DFT results

formula  system  theory  remark  energy separation E_C − E_T for the +2/0 transition between the lowest-energy sites of the two charge states [eV]
an O vacancy in amorphous InGaZnO4 (cooled at 3 K/ps)  168-atom sample no. 1  HISS  a learned potential made the glass; not checked against measurements; corrected for the glass's own relaxation  0.04